Simulation summary

ωB97X-D3(BJ) predicts that the gas-phase ligand exchange NbBr5 + Al(N(CH3)2)3 → Nb(N(CH3)2)Br4 + Al(N(CH3)2)2Br has a r(Nb–Br) of the reacting bond in the first reactant of 2.45 Å, a Nb–Br Mayer bond order in the first reactant (reacting bond) of 1.16, a net charge on the Nb atom in reactant 1 by Hirshfeld partitioning of 0.61 e, an Al–N bond length (reacting bond, second reactant) of 1.78 Å, an Al–N Mayer bond order in the second reactant (reacting bond) of 1.11 and a Hirshfeld charge on Al in the second reactant of 0.58 e.
HSE06 on r²SCAN geometries gives an O atom (bonded to 2 In and 1 Ga; 3.96 Å from the defect) at an O vacancy holding one H (charge +1; as H on metal; the missing O was bonded to 2 In and 2 Ga; nearest metals Ga at 1.9 Å, Ga at 2.4 Å, In at 2.4 Å, In at 2.8 Å and In at 3.4 Å) in a-InGaZnO (In:Ga:Zn = 2:3:1) (remark: such values missed their lab check; a learned potential made the glass) an electric quadrupole coupling constant C_Q of the O-17 nucleus of 4.09 MHz.
RPBE predicts that N2H4 adsorbed on bare Cu(100) (coverage 0.99 per nm², intact) (remark: the same calculation in r2SCAN+rVV10 missed its lab check) has an adsorption energy (negative if bound) of -0.33 eV.
r²SCAN predicts that the recoil ejection of H from the surface of Si(100)-(2×1), with one H on each dimer atom, then modified (added HF: 5.1 per nm²) (kick along the outward normal to the H atom, which has 1 H-Si bond to the surface and is outermost, 1.18 nm² cell at 0 K) (remark: this method missed its lab check on differences between elements' cohesive energies) has a neutral H removal energy at frozen geometry of 3.85 eV.
PBE0-D3(BJ)/SMD//B3LYP-D4 with no outer waters gives the aqueous equilibrium [Cd(C2H8N2)(H2O)4]²⁺ + C2H8N2 ⇌ [Cd(C2H8N2)2(H2O)2]²⁺ + 2 H2O (ligand, in any protonation state: ethylenediamine) (remark: the same calculation in ωB97M-V/SMD missed its lab check; the method's mean absolute error on like measurements is 10.0 log units) a common logarithm of the equilibrium binding constant at 25 °C of 10.7.
DD-PBE0 on HSE06 geometries gives the complex formed by a Be substitutional on Si and a Cl substitutional on C in 4H-silicon carbide [P63mc] (4H polytype, charge 0, spin 1/2, on the hexagonal site of C and the quasi-cubic site of Si, about C1 symmetry, nucleus: Cl with 3 Si at 2.21 to 2.50 Å and 1 Be at 2.23 Å, part of the defect, 2.5 Å from the atom with the most spin) (remark: the sign means little, as η is near 1) a quadrupolar coupling constant CQ of chlorine-35 of 17.1 MHz.
RPBE//rev-vdW-DF2 gives SiHCl3* → SiHCl2* + Cl* on CoSi(100) (Co/Si-terminated) with 1.3 nm⁻² of preadsorbed N,N'-diisopropylacetamidinate (1.56 nm² cell, iPr-amd: N,N'-diisopropylacetamidinate) (remark: the saddle is mainly another motion than the bond's breaking; the reactant is unbound in this method, so this means little) an activation barrier relative to the adsorbed reactant of 0.28 eV.
PBEsol on HSE06 geometries predicts that the complex formed by a Sc substitutional on Hf and interstitial H in ferroelectric orthorhombic hafnia (charge -1, spin 1/2, about C1 symmetry, nucleus: Hf with 7 O at 2.05 to 2.22 Å, 4.68 Å from the atom with the most spin) (remark: this charge is never the stable one; the electron may be partly the host's own) has a N↑ − N↓ in the atom's Voronoi cell of 0.018 electrons.
PBE0-D3(BJ)//ωB97X-D3(BJ) gives the bimolecular gas-phase abstraction step GeH3 + ZrF4 → GeH3F + ZrF3 (remark: the same calculation in ωB97M-V missed its lab check on activation energies; the saddle lies below the separated products) an activation enthalpy at 298 K relative to the separated reactants on the doublet surface of 77.8 kJ/mol.
r²SCAN gives (Al, P) co-doped monoclinic HfO2 (P21/c) with 3.12% Al and 3.12% P on the cation sites (stress-free, Hf30AlPO64 SQS supercell, one configuration) (remark: not checked against measurements) an average high-frequency dielectric constant ε∞ of 4.45.
r²SCAN gives Rh on Al's site in RuAl [Pm-3m] a Bader charge on Rh of -0.25 e, a magnetic moment on the Rh atom of 0.43 Bohr magnetons, a nearest Rh–Ru separation of 2.60 Å and a nearest Rh–Al separation of 2.98 Å.
r²SCAN+rVV10 predicts that the reaction Cr* + F* + Hhfac(g) → Cr(hfac)* + HF(g) at a top Cr atom (originally bonded to 5 F) on CrF3(01-12) surface at its five-coordinated site (surface area of 1.27 nm² per cell) (remark: not checked against measurements) has a reaction energy of the ligand's uptake of -1.61 eV.
DD-r²SCAN gives a La substitutional on Zr in zircon-type ZrSiO4 (overall spin moment 2 μB when the defect charge is +1, 1 μB when it is 0) a configuration coordinate displacement ΔQ for the +1/0 transition of 2.28 amu^½ Å and a largest single-atom relaxation between charge states +1 and 0 of 0.16 Å.
r²SCAN+rVV10 predicts that the reaction SiH3(NiPr2) → SiH3* + NiPr2* (dissociative adsorption) on bare anatase TiO2(101) (1.16 nm² cell) (remark: not checked against measurements) has an energy change on reactant adsorption (adsorbed minus separated) of -0.90 eV, an energy change on forming the product from the separated reactants of -1.05 eV and a ΔE_rxn relative to the separated reactants, best site found of -1.14 eV.
HSE06 predicts that Ga_Al defect near the interface between amorphous Al2O3 and the amorphous InGaZn4O7 beneath it (1.8 Å deep in the a-Al2O3 layer measured from interface 2, bonded to 5 O) (remark: one site in one model; shallow levels aren't counted) has an equilibrium trap charge state with EF at Ev of a-InGaZn4O7 of 2 e and a stable charge state at the CBM of amorphous InGaZn4O7 of 0.00 e.
ωB97M-V/C-PCM//B3LYP-D4 gives the aqueous cleavage of the Si-N bond of Si(NH2)F2-N(SiH3)2 (a cluster model of silicon nitride) by HO2⁻ (keeping its O-O bond) (3 further explicit waters, etchant at 1 mol/L, associative path) (remark: this method missed its lab check) a G(reactant complex) − G(separated reactants) at 25 °C of 27.7 kJ/mol, a Gibbs free energy at 25 °C of adduct intermediate Int1 referenced to the infinitely separated reactants of -39.4 kJ/mol, a TS2 free energy vs. free reactants (2 H transfers, 25 °C) of -2.7 kJ/mol, a G(INT2, adduct) − G(separated reactants) at 25 °C of -9.3 kJ/mol, a relative free energy ΔG of the adduct INT3 at 25 °C with the separated reactants as reference of -4.0 kJ/mol and a G(INT4, adduct) − G(separated reactants) at 25 °C of -61.1 kJ/mol.
LDA predicts that P21/c Hf0.25Zr0.75O2 with 12.5% of the cations replaced by Ga, charge-balanced by O vacancies at 3.12% site concentration (stress-free, Zr21Hf7Ga4O62 SQS supercell, one configuration) (remark: not checked against measurements) has an average high-frequency dielectric constant ε∞ of 5.06.
HSE06 gives N on Sb's site in GaAlSb2 [P-4m2] (an ordered alloy) (remark: a charge may not be stable; a further charge may be stable) a highest thermodynamically stable charge state of 0.00 e and a lowest stable charge state q of -2 e.
r²SCAN ΔSCF on HSE06 geometries gives an added F atom (bonded to 1 Ge at 1.73 Å; 2.5 Å into the amorphous GeO2 from the interface) at a Ge dangling bond (backed by two O and one Ge) with added F (charge 0; 1.7 Å into the amorphous GeO2 from the interface) in a stack of Ge(001)–GeO2 interface model 2 (remark: atoms' shifts narrowly missed their lab check; one small model of the interface) a F 1s BE (vs. Ge VBM, calibrated to one measured peak) of 684.47 eV.
rev-vdW-DF2 predicts that an ordered monolayer of the phosphonic acid C10H6F17O3P (R-PO(OH)2 → RPO3H* + ½ H2, R = 1H,1H,2H,2H-perfluorodecyl) on bare Ti(0001) (2.69 molecules per nm², 1 per cell) (remark: this kind of calculation missed its lab check; r2SCAN+rVV10's magnetism here may be an artefact; a packing that reacted further is lower, so the layer may not last; without spin, though the layer may be magnetic) has a monolayer thickness (top atom of the uncoated surface to top atom of the molecules, excluding H) of 12.2 Å.
PBEsol ΔSCF on HSE06 geometries gives a Zr atom (bonded to 7 O at 2.21 to 2.67 Å and 1 Zr at 3.68 Å; 2.0 Å from the defect's centre; 2.4 Å into the amorphous ZrO2 from the interface) at an O vacancy (charge -2; 4.2 Å into the amorphous ZrO2 from the interface) in a stack of amorphous ZrO2 on amorphous Al2O3 (remark: atoms' shifts narrowly missed their lab check; one small model of the interface) a Zr 3d chemical shift from the average binding energy in the bulk-like region of the amorphous ZrO2 in the absence of the defect of -1.72 eV, a ΔE_init(Zr 3d) relative to the mean binding energy inside defect-free a-ZrO2 of -0.68 eV and a total minus initial-state Zr 3d BE shift, both measured from the mean line inside the amorphous ZrO2 with the defect absent of -1.04 eV.
r²SCAN molecular dynamics predicts that one impact of a neutral 50 eV Ar atom on bare W(110) (incident at 55° from the normal, on a line that passes 1.26 Å from W at the top and 1.01 Å from W at the top, slab at 0 K, depths below the host's highest atom, negative above it) (remark: one trajectory, not a mean) has a distance from the projectile to the nearest atom at 0.8 fs of 4.30 Å, a distance from the projectile to the nearest atom at 5 fs of 3.81 Å, a distance from the projectile to the nearest atom at 9.2 fs of 3.37 Å, a distance from the projectile to the nearest atom at 13.4 fs of 3.01 Å, a distance from the projectile to the nearest atom at 17.6 fs of 2.76 Å and a distance from the projectile to the nearest atom at 21.8 fs of 2.65 Å.
r²SCAN+rVV10 on rescaled rev-vdW-DF2 geometries predicts that inward diffusion of F at the Co/Si-terminated CoSi2(110) surface (the most weakly bound atom of an adsorbed layer of 9.9 F atoms/nm² (8 per cell), with the others left on the surface, from its most stable site on the surface to that up to 2.15 Å deep) (remark: not checked against measurements; the shallow and deep sites lie at nearly one depth; the layer reconstructs the surface, and other reconstructions may be lower; metastable, as a structure with a displaced host atom lies lower; the saddle leads to a state with another adatom moved) has a ZPE-uncorrected overall barrier of 3.47 eV.
PBE0-D3(BJ) on r²SCAN+rVV10 geometries gives the reaction Te-O + NH3 → Te-NH2 + H-O of one molecule with one Te-O bond in TeO2 with an amorphous structure (minimum over the sampled bonds of this type) (remark: barely checked against measurements; a learned potential made the glass; probably about 0.2 eV too low, to judge by coupled cluster on molecules) an ETS (vs. free gas + empty glass) of 0.55 eV.
r²SCAN+rVV10 on r²SCAN geometries predicts that the recoil ejection of AlCl2 from the surface of initially bare Al(100), then modified (added Cl: 6.3 per nm²) (kick along the outward normal to the group AlCl2 as a whole, which has 2 Al-Cl bonds to the surface and whose Al lies 1.81 Å below the highest atom, 1.27 nm² cell at 0 K) (remark: the same calculation in r2SCAN missed its lab check on differences between elements' cohesive energies) has a frozen-geometry removal energy E_rem of neutral AlCl2 of 3.39 eV.
rev-vdW-DF2 predicts that the reaction MoH2Cp2* → MoH2(cyclo[CCHCHCHCH])(Cp)* + H* on Si-terminated tetragonal MoSi2(112) precovered with 4.8 I per nm² (in-plane cell area 1.65 nm²) (remark: this method missed its lab check on clean surfaces' barriers; the surface itself rearranges; the layer rearranges into a higher form than its reference, and a lower one may exist; any barrier to entering the layer is left out) has a transition-state energy referenced to the vapour-phase reactant of 0.04 eV.
r²SCAN + harmonic transition-state theory predicts that diffusion of interstitial Cl in pentatitanium trisilicide (Ti5Si3) [P63/mcm] (along [001], the fastest diffusion direction, p(HCl) = p(H2) = 1 bar, assuming a dilute solution and no compound formation) (remark: not checked against measurements; one saddle of the network is mostly a move of host atoms, with an assumed prefactor) has a log₁₀ of the permeability Φ (atoms m⁻¹ s⁻¹) at 800 °C of 6.0.
LAK on r²SCAN geometries gives GaAlAs2 (P-4m2) with Be on 12.5% of the Al sites (1.4×10²¹ cm⁻³) (ordered alloy, periodic array of neutral dopants, at the undoped r2SCAN lattice, no spin-orbit coupling) (remark: not checked against measurements) a VBM shift upon doping, with host-core alignment of 0.141 eV, a spectral weight PKm(k) of the valence band edge state of 99 %, a beryllium character of the valence band edge of 1.4 %, a CBM energy of the doped crystal relative to the pristine CBM, after alignment at the host cores of 0.070 eV, a Bloch spectral weight of the CB edge of 100 % and a percentage contribution of beryllium to the conduction band minimum (CBM) of 0.6 %.
optB88-vdW//rev-vdW-DF2 predicts that an adlayer of CO on Al/Cu-terminated θ-CuAl2(101) (1.41 nm² cell) (remark: not checked against measurements; the surface itself rearranges; at best metastable in rev-vdW-DF2; a forced packing, past saturation) has a mean adsorption energy (per adsorbate, negative for favorable adsorption) at a surface density of 17.1 nm⁻² of -0.45 eV.
HSE06 gives the complex formed by an Ag substitutional on Zn and a Zn vacancy defect in zinc oxide (ZnO) (charge -2, spin 1/2, about Cs symmetry, nucleus: Zn with 4 O at 1.89 to 1.99 Å, 3.19 Å from the atom with the most spin, mean of 2 alike) (remark: the isotropic part lacks core polarization) an isotropic hyperfine coupling constant of ⁶⁷Zn of -7.38 MHz and a Zn-67 anisotropic HFCC A_dip (A∥ = A_iso + 2A_dip) of -0.81 MHz.
r²SCAN+rVV10 predicts that the reaction O-SiMe(NMe2)2* + NH3 → O-SiMe(NH2)(NMe2)* + HNMe2 (co-reactant's ligand exchange; following O-H* + SiMe(NMe2)3 → O-SiMe(NMe2)2* + HNMe2; the grafted Si is bonded to one O of the surface) on α-cristobalite SiO2(101) surface with 4.9 single silanol groups/nm² (in-plane supercell area of 1.63 nm²) has an ε_HOMO of the product slab relative to the vacuum level after removal of any volatile product of -5.91 eV, a lowest unoccupied eigenvalue of the final-state slab (E_vac = 0, any gas-phase product removed) of -0.87 eV and a net change over the step in the simulation cell's out-of-plane dipole (positive outwards, initial surface to final surface, any gas-phase product removed) of 0.13 e Å.
PBE0-D3(BJ)/SMD//B3LYP-D4 predicts that the breaking of the Si–N bond by an aqueous H2PO4⁻ ion in a Si(OSiH3)2(NH2)-NHSiH3 cluster representing silicon oxynitride (associative pathway, 3 additional explicit waters, etchant concentration 1 mol/L) (remark: this method missed its lab check) has a G(reactant complex) − G(separated reactants) at 25 °C of 10.4 kJ/mol, a Gibbs free energy at 25 °C of adduct intermediate Int1 referenced to the infinitely separated reactants of -17.3 kJ/mol, a TS2 free energy referenced to the free reactants (H-transfer step, T = 25 °C) of 11.5 kJ/mol, a G(INT2, adduct) − G(separated reactants) at 25 °C of 5.9 kJ/mol, a ΔG(TS3, Si–N cleavage) vs. separated reactants at 25 °C of 26.4 kJ/mol and a relative Gibbs energy of the post-reaction complex (25 °C, separated reactants as zero) of -52.0 kJ/mol.